crystal  symmetry  case  theory  remark  result
amorphous In-Ga-Zn-O (In:Ga:Zn = 2:3:1)  -  O atom (neighbours Ga at 1.88 Å (which has 4 O), Zn at 1.94 Å (4 O), In at 2.33 Å (5 O); 1.53 Å from the defect) at an O vacancy (charge +2; the missing O was bonded to 2 In, 1 Ga and 1 Zn; nearest metals Ga at 1.7 Å, Zn at 2.1 Å, In at 2.4 Å, In at 2.5 Å and In at 3.5 Å)  HSE06 ΔSCF on r2SCAN geometries  not checked against measurements; a learned potential made the glass; includes a lasting rearrangement of the glass; without the cell's charged background, about 0.2 eV higher per unit of positive charge  O 1s core-level binding energy shift relative to the O average in the defect-free film 0.32 eV
the aqueous conversion of [Mn(HO2)(OH)(H2O)4] (octahedral, sextet, ligand bound by 1 O, protonated at O) to [Mn(HO2)(OH)(H2O)3] (trigonal bipyramidal, sextet, ligand bound by 1 O, protonated at O)  -  balanced by liquid water; ligand, in any protonation state: peroxide  PBE0-D3(BJ)/SMD//B3LYP-D4 with no outer waters  not checked against measurements  standard Gibbs free energy change at 25 °C -13.1 kJ mol⁻¹
TiN (100), bare  -  reaction AcOH → OAc* + H* (by O-H scission, with the H going to the surface's N; AcOH = acetic acid), in-plane cell area 1.16 nm²  r2SCAN+rVV10  -  interatomic distance across the newly formed H–N bond in the relaxed product 1.02 Å
P21/c monoclinic phase of HfO₂ with Sc dopants on 12.5% of cation sites and Ta co-dopants on 12.5%  -  zero stress, one Hf₂₄Sc₄Ta₄O₆₄ special quasirandom structure (SQS)  DFT (LDA)  -  mean static dielectric constant at fixed strain 18.4; lowest eigenvalue of the clamped static dielectric tensor 14.9; ε2^S (static, ε1^S ≤ ε2^S ≤ ε3^S, principal values) 19.1; highest principal component of the static clamped-strain permittivity 21.2
gaseous InF3(CO)  -  name: carbonyltrifluoroindium  ωB97M-V//ωB97X-D3(BJ)  not checked against measurements  IP_vert 13.47 eV; first adiabatic ionization energy (cation relaxes to a rearranged structure) 11.70 eV; vertical electron affinity 0.51 eV
gas-phase electron-impact dissociative ionization e + SF₅Cl → SF₄Cl⁺ + F + 2e  -  -  CCSD(T)//ωB97X-D3(BJ)  not checked against measurements  thermochemical reaction threshold ΔE(0 K) 13.26 eV
C substituting for Si at the coincidence interface of tetragonal MoSi2(110) with Si-terminated 3C-SiC(111)  -  substituting on the most open Si site, one solute atom per 0.71 nm², matched at 4:9 surface cells, rotated by 0.1°, SiC strained by -2% and -2.3%  DFT-r2SCAN  not checked against measurements; an idealized interface, with no sites tried inside the SiC; a lower, rearranged form isn't counted; the solute relaxes over 1 Å off that site  solute segregation energy, referenced to a substitutional site in bulk MoSi₂ (negative values favour segregation) -0.65 eV
the gas-phase dissociation Sn(allyl) → Sn + allyl  -  -  PBE0-D3(BJ)//ωB97X-D3(BJ)  not checked against measurements; an atom's spin-orbit lowering may be too small  bond dissociation energy at 0 K 2.05 eV
an isolated pair of neutral Na and Ca atoms  -  lowest electronic state found, relative to the separate atoms  scalar-relativistic MP2  not checked against measurements  potential energy of interaction with the atoms 0.125 Å apart 11010.7 eV; potential energy of interaction with the atoms 0.15 Å apart 8048.7 eV; potential energy of interaction with the atoms 0.2 Å apart 4655.7 eV; potential energy of interaction with the atoms 0.25 Å apart 2918.0 eV; potential energy of interaction with the atoms 0.3 Å apart 1961.5 eV; potential energy of interaction with the atoms 0.35 Å apart 1400.6 eV
glassy InGaZnO₄  -  Zn atom (bonded to 4 O; to 5 O without the defect; 2.41 Å from the defect) at interstitial H (charge -1; as a hydroxyl; nearest metals Zn at 2.4 Å, Ga at 2.5 Å, Ga at 2.5 Å, In at 2.7 Å and Zn at 3.2 Å)  DFT-r2SCAN  such values missed their lab check; a learned potential made the glass; metals trap two of the electrons, and in HSE06 such forms are almost never as stable as charge +1; includes a lasting rearrangement of the glass  ⁶⁷Zn quadrupole coupling C_Q (eQV_zz/h) 25.5 MHz; ηQ 0.36
clean (111) facet of Cu  -  reaction AlMe2(OiPr) → C5H12AlO* + H* (by C-H scission; AlMe2(OiPr) = isopropoxodimethylaluminium), in-plane cell area 0.88 nm²  RPBE//r2SCAN+rVV10  r2SCAN+rVV10 missed its lab check on barriers  activation energy Ea referenced to the adsorbed state 0.79 eV; transition-state energy relative to the separated reactants 1.16 eV
vacancy-compensated Sc-doped Pca2₁ ZrO₂, Sc on 12.5% of cation sites and vacancies on 3.12% of O sites  -  unstressed, one Zr₂₈Sc₄O₆₂ SQS, uniform polarization inversion, polar → tetragonal → reversed polar  DFT-r2SCAN  the same calculation in r2SCAN+rVV10 missed its lab check; the polar phase is strongly distorted; real films switch at far lower fields  intrinsic coercive field from max. dE/dP along the path, forward switching 5.0 MV/cm; intrinsic coercive field from the maximum slope of the switching path, backward 3.9 MV/cm
gas-phase DEA pathway from SnH₂(CF₃) to the fragment anion CF₃⁻ and its neutral counterpart SnH₂  -  -  CCSD(T)//ωB97X-D3(BJ)  not checked against measurements  thermochemical reaction threshold ΔE(0 K) -0.11 eV
wurtzite InN  P63mc  interstitial B  DD-RSH-CAM  -  shortest B–N bond length, q = +3 1.50 Å
amorphous Al2O3 with 7.2 OH per nm²  -  reaction O-[C4H12NSi]* + MoO2Cl2 → O-MoOCl2(O[C4H12NSi])* at a full inhibitor layer of bis(dimethylamino)dimethylsilane (bound by SiMe2(NMe2)2 + H* → SiC4H12N* + C2H7N; 1.8 per nm²), less one molecule per cell,, 1.11 nm² cell, gas at 10 Pa  transition-state theory on optB88-vdW//r2SCAN+rVV10  not checked against measurements; an unconfirmed saddle; one patch of a glass that a learned potential made; other bonds change too; the slab has a lower form; with estimated vibrations  log10(k/s⁻¹) from the adsorbed state at 400 °C 5.0
Si₃₆F₈O₆₈ model of FSG (SiOF) containing 7 atom % F  -  one HF molecule, at the bottleneck of one simulation cell, within a ring of 7 Si and 7 O, centered 2.06 Å from the nearest atom of the unperturbed glass, shortest contact H···O 1.77 Å  r2SCAN+rVV10  the glass is a bond-switching model  hopping distance for the barrier crossing 3.7 Å; maximum host-atom displacement between the endpoints of the migration step 0.5 Å; ΔE‡ for that one hop from the shallower to the deeper site (coarser settings) 0.13 eV; migration energy Em for that individual jump from its deeper side, computed with coarser settings 0.41 eV
cyclo[CCHCHCHCH]* → CHCHCHCCH* on Al-terminated RuAl(100)  -  -  harmonic transition-state theory on RPBE//rev-vdW-DF2  -  log10 of the forward rate constant in s⁻¹ at 200 °C -6.5; log10 of the forward rate constant in s⁻¹ at 300 °C -3.1; log10 of the forward rate constant in s⁻¹ at 400 °C -0.7; log₁₀ of the backward rate constant kb (s⁻¹) at 300 °C 5.2
Na2CdSn  P63/mmc  r2SCAN structure  PBEsol + Boltzmann transport with a constant mean free path  the same calculation in r2SCAN missed its lab check; its Fermi surface is small, so slight doping could change this greatly; so anisotropic that a polycrystal's value can lie far from the mean  ordinary low-field Hall coefficient RH for B ∥ a at 295 K (negative for electrons) -139 ×10⁻¹⁰ m³/C; weak-field ordinary Hall constant at 295 K for a c-axis field (positive if hole-like) 130 ×10⁻¹⁰ m³/C; direction-averaged ordinary low-field Hall coefficient RH at 295 K (negative for electrons) -49.3 ×10⁻¹⁰ m³/C
amorphous InZnO_x (In/Zn = 1/3)  -  Zn atom (neighbours O at 1.97, 1.99 and 2.03 Å; H at 1.59 Å; nearest metal Zn at 2.75 Å; 1.59 Å from the defect) at an O vacancy holding one H (charge -1; as H on metal; the missing O was bonded to 1 In and 3 Zn; nearest metals Zn at 1.5 Å, Zn at 1.7 Å, Zn at 1.8 Å, Zn at 2.6 Å and Zn at 2.9 Å)  DFT-r2SCAN  such values missed their lab check; a learned potential made the glass; metals trap two of the electrons, and in HSE06 such forms are almost never as stable as charge +1  ⁶⁷Zn quadrupole coupling C_Q (eQV_zz/h) -22.9 MHz; ηQ 0.17
hydrolytic Si–O bond cleavage in the hafnium silicate cluster Si(OH)₃-OHf(OH)₃ with aqueous H₃O⁺ as the acid  -  3 additional explicit H₂O, etchant at 1 mol L⁻¹, associative reaction path  ωB97M-V/SMD//B3LYP-D4  this method missed its lab check; the metal has fewer neighbors than in many solids, so may react far more easily than its film; the metal may hold too few waters; forms with a further bridge, which can be much lower, were left out  effective activation Gibbs energy at 25 °C (maximum rise above the lowest preceding minimum, reactants included) 75.0 kJ mol⁻¹; log10 of the Eyring rate constant per bond (s⁻¹) at 25 °C and 1 M etchant -0.3
GaN:Be (P6₃mc) with [Be] = 9.2×10²⁰ cm⁻³ (2.08% of Ga sites)  -  non-SOC calculation, ordered array of neutral impurities, host at its undoped r2SCAN lattice constants  HSE06 on r2SCAN geometries  not checked against measurements  v_doped/v_undoped (band velocity at the Fermi surface, supercell folding corrected) 1.05; retained spectral weight (unfolded band, Fermi surface) 94 %; projection of the band onto Be atoms at the Fermi surface 0.5 %; contribution of the replaced host atom to the band at the Fermi surface before doping 0.5 %
gas-phase reaction Nb2I10 → 2 NbI5  -  -  r2SCAN+rVV10//PBE0-D3(BJ)  not checked against measurements  enthalpy of dissociation at 298 K 54.1 kJ mol⁻¹
4H-SiC  -  Mn-on-Si substitution (Mn_Si), 4H polytype, charge -2, spin 5/2, on the hexagonal site of Si, about C3v symmetry, nucleus: Si with 4 C at 1.82 to 1.90 Å, 3.08 Å from the atom with the most spin, mean of 3 alike  PBEsol on HSE06 geometries  the isotropic part lacks core polarization  isotropic HFCC of ²⁹Si -5.53 MHz; axial component b of the ²⁹Si hyperfine tensor (A∥ = a + 2b) -0.44 MHz
water-solvated [CoF₃(H₂O)₃] complex  -  singlet with an octahedral ligand arrangement  B3LYP-D4/C-PCM with 12 explicit outer waters  -  mean Co–F bond distance 1.869 Å; mean Co–O(aqua) distance 1.922 Å; number of hydrogen bonds accepted from the solute by outer-shell water molecules 6; number of H-bonds accepted from outer-shell waters 6
wurtzite Al₀.₇₅Sc₀.₂₅N with 50% Ga on the cation sublattice  -  σ = 0, monodomain, single SQS configuration, Ga₂₄Sc₁₂Al₁₂N₄₈  DFT-PBEsol  not checked against measurements  elastic stiffness C11 294 GPa; elastic stiffness C12 138 GPa; elastic stiffness C13 119 GPa; elastic stiffness C33 252 GPa; elastic stiffness C44 82 GPa
amorphous In-Ga-Zn oxide (In:Ga:Zn = 4:2:3)  -  O atom (bonded to 2 In and 2 Ga; 3.32 Å from the defect) at interstitial H (charge -1; as H on metal; nearest metals In at 1.8 Å, In at 2.2 Å, Zn at 2.4 Å, In at 2.5 Å and In at 3.1 Å)  DFT-r2SCAN  such values missed their lab check; a learned potential made the glass; usually not the lowest form at this charge  NQCC C_Q for ¹⁷O -2.19 MHz; ηQ 0.38
single gas-phase pair of neutral B and Mo atoms  -  lowest electronic state found, relative to the separated-atom limit  scalar-relativistic Hartree-Fock  not checked against measurements  potential energy of interaction with the atoms 0.4 Å apart 870.5 eV; potential energy of interaction with the atoms 0.45 Å apart 629.8 eV; potential energy of interaction with the atoms 0.5 Å apart 467.4 eV; potential energy of interaction with the atoms 0.6 Å apart 272.6 eV; potential energy of interaction with the atoms 0.7 Å apart 164.1 eV; potential energy of interaction with the atoms 0.8 Å apart 98.91 eV
MeSO3H adsorbed on W(110), with half a layer of O in threefold hollows (2×1)  -  coverage 0.88 per nm², reacted: split into CH4SO2 (on W) and O (on W), 1 S-O bond opened  vdW-DF2  not checked against measurements; other products may be lower  reaction energy for chemisorption from the gas, with reaction at the surface (negative = exothermic) -2.70 eV
hexagonal SnNb₃S₆  #193  structure optimized with r2SCAN  LAK + Boltzmann transport with a constant mean free path  the same calculation in r2SCAN missed its lab check; so anisotropic that a polycrystal's value can lie far from the mean; numerically unsure, as it hardly conducts in one direction  effective carrier density derived from the magnitude of the averaged Hall coefficient at 295 K 0.414 ×10²² cm⁻³
the first intermediate in the aqueous cleavage of the Si-N bond of Si(NH2)3-NH2 (a cluster model of silicon nitride) by HF2⁻  -  3 further explicit waters, etchant at 1 mol/L, associative path; at this point: adduct  B3LYP-D4/C-PCM  -  interatomic distance r(Si-N) for the bond to the departing group 1.763 Å; silicon–fluorine distance in the new bond 1.725 Å; angle of the new bond relative to the bond to the leaving group 92 deg
surface reaction NH₂(ads) + O(ads) → NH(ads) + OH(ads) on Mo(111)  -  -  harmonic transition-state theory on optB88-vdW//rev-vdW-DF2  the same calculation in rev-vdW-DF2 missed its lab check on barriers  log10 k_fwd (s⁻¹ per site, unit coverages) at 200 °C 5.5; log10 k_fwd (s⁻¹ per site, unit coverages) at 300 °C 6.8; log10 k_fwd (s⁻¹ per site, unit coverages) at 400 °C 7.6; log10 of the reverse reaction rate per site in s⁻¹ at unit coverages and 300 °C 9.8
an isolated pair of neutral As and Hg atoms  -  lowest electronic state found, relative to the separate atoms  scalar-relativistic MP2  not checked against measurements  potential energy of interaction with the atoms 1.1 Å apart 139.9 eV; potential energy of interaction with the atoms 1.2 Å apart 88.56 eV; potential energy of interaction with the atoms 1.3 Å apart 56.63 eV; potential energy of interaction with the atoms 1.4 Å apart 36.46 eV; potential energy of interaction with the atoms 1.5 Å apart 23.53 eV; potential energy of interaction with the atoms 1.6 Å apart 15.18 eV